| Formula | Method | Work of separation (WoS) [J/m^2] | Minimum interfacial distance [Å] | Work function difference (film minus the substrate) [eV] |
|---|---|---|---|---|
| LaRu2 (100)/LiTl (100) interface | r²SCAN+rVV10 | 2.20 | 2.76 | -0.133 |